Q: What does GGA-PBEsol give for monoclinic Hg2Cd2Mg2Te3S3 (C2)?
A: The density is 5.581 g cm⁻³, the mean nearest-neighbour distance is 2.571 angstrom, the a is 6.161 angstrom, the cell length b is 18.09 angstrom, the c-axis lattice parameter is 6.159 angstrom and the lattice parameter β (conventional cell) is 90.05 degrees.

Q: What does r²SCAN give for rhombohedral IrSr2Ge (R3m)?
A: The density is 5.553 g cm⁻³, the mean nearest-neighbour distance is 2.852 angstrom, the a is 4.276 angstrom, the c-axis lattice parameter is 24.93 angstrom and the avg. NN distance at the Ir site (3 neighbors) is 2.469 angstrom.